| Compound | Functional | Heat of formation [eV/atom] | experiment |
|---|---|---|---|
| tephroite (Mn₂SiO₄) | GGA-PBEsol | -1.92 | formation enthalpy -1730.5 kJ/mol, or -2.5622 eV/atom (298 K) |